Simulation summary

With band alignment (HSE06, as a correction to r2SCAN), we obtain for the (-112) face of triclinic GdLuGaAlO6 in P-1 (against: GaN) (remark: about 0.3 eV less on a face of like energy) a barrier for holes from GaN by HSE06 of 1.58 eV and a limiting barrier from GaN by HSE06 at the most stable face of 1.58 eV. Calculations on the (110) face of orthorhombic BaSrAl2Ge2N6 in Pmc21 (against: GaN) with band alignment (HSE06, as a correction to r2SCAN) (remark: about 0.9 eV more on a face of like energy) yield a barrier for holes from GaN by HSE06 of -3.29 eV and a limiting barrier from GaN by HSE06 of -3.29 eV.